Calculated properties

[MACE-MPA-0 (machine-learned potential)] AlIn2As3 (I-4m2): C44 = 35.93 GPa
[DFT-PBEsol] C, sheet, +2.4% biaxial strain in its plane (remark: without LO-TO splitting): highest phonon wavenumber at q = 0 (without LO–TO splitting) = 1447 cm^-1